formula & symmetry & case & functional & remark & result \\
\hline
La4GaSn3 & Pmm2 & Pb substituting for Ga, 1 in 4 & PBEsol & - & ΔE$_{sub}$ -0.15 eV \\
Cd2HgSeTe2 & P3m1 & Cl substituting for Se (site 1 of 2), 1 in 6 & TM & doubtful: it includes the strain energy of another functional's geometry & ΔE$_{sub}$ 0.27 eV \\
MgNb2S4 & Pnnm & (001) surface, 8.4 Å film & PBEsol & - & surface energy 1.72 J/m2 \\
intermetallic Y$_{2}$ZnIn & P4/mmm & - & PET-MAD-S 1.6 (machine-learned potential) & - & elastic modulus C$_{44}$ 41.06 GPa; Poisson's ratio (Voigt–Reuss–Hill average) 0.288; longitudinal sound velocity v$_{l}$ (polycrystalline) 3.977 km s⁻¹; S-wave velocity of the polycrystalline material 2.171 km s⁻¹; Debye temperature from elastic wave velocities 247.9 K \\
intermetallic U$_{2}$Ir$_{2}$Sn & P4/mbm & - & LDA+SOC & - & D(E) averaged from about 0.4 eV below to about 0.4 eV above E$_{F}$ 1.893 states/eV per atom; largest single-site spin moment (m$_{max}$) 0.418 μ_B; magnitude of the largest atomic orbital magnetic moment 0.796 μ_B \\
Cs$_{3}$Ag$_{2}$Cl$_{3}$Br$_{2}$ (1 0 0) surface & I4/mmm & 5.1 Å thin film & BEEF-vdW & - & theoretical electronic band gap 2.82 eV \\
TaTi4C5 & I4/m & (001) surface, 8.7 Å film & LDA & - & theoretical electronic band gap 0.00 eV \\
Hf$_{3}$ZrCN$_{2}$ (11-20) surface & R3m & 8.0 Å thin film & r²SCAN+SOC & doubtful: it includes the strain energy of another functional's geometry & surface energy 2.62 J/m2 \\
intermetallic MnCo$_{3}$Ga$_{4}$ (1 1 0) surface & P4/mmm & 9.9 Å thin film & r2SCAN & - & D(E) averaged from about 0.2 eV below to about 0.2 eV above E$_{F}$ 0.435 states/eV per atom; spin polarisation near the Fermi level -10.30 %; largest single-site spin moment (m$_{max}$) 4.105 μ_B \\
NpAsTe & P4/nmm & - & r2SCAN & - & net magnetization 1.18 μB per atom \\
calcium titanium rhodium arsenide (Ca$_{2}$TiRh$_{4}$As$_{3}$) & P-4m2 & - & HSE06 & - & D(E) averaged from about 0.4 eV below to about 0.4 eV above E$_{F}$ 0.426 states/eV per atom \\
B$_{7}$P$_{2}$As$_{3}$Sb$_{2}$ & R3m & Si$_{B}$ (next to 1 As and 3 P), 1 of 28 replaced & r²SCAN+rVV10 & - & ΔE$_{sub}$ 1.23 eV \\
Cd$_{2}$HgSSe$_{2}$ (1 0 0) surface & I-4m2 & 6.4 Å thin film & r2SCAN & - & E$_{vac}$ − E$_{CBM}$ 4.27 eV \\
NbMoS$_{2}$Se$_{2}$ & P-1 & - & v2-sregTM & - & D(E) averaged from about 0.4 eV below to about 0.4 eV above E$_{F}$ 0.548 states/eV per atom \\
A15 Mo$_{3}$Si & - & W$_{Mo}$, 1 of 24 replaced & r²SCAN+SOC & - & D(E) averaged from about 0.4 eV below to about 0.4 eV above E$_{F}$ 0.461 states/eV per atom \\
Sb$_{3}$AsS$_{6}$ & P2$_{1}$/m & two-dimensional (2D) nanosheet, 2 ML & HSE06+D3(BJ) & - & IP 5.69 eV \\